Crystal & Space group & Functional & Density ρ [g cm⁻³] & Signed distance to the hull of all other phases (positive above) [meV/atom] & Cohesive energy [eV atom⁻¹] & Density of states at the Fermi energy [per eV per atom] \\
\hline
BaMnGe & P4/nmm, no. 129 & r²SCAN & 5.44 & -52 & 3.59 & 0.10 \\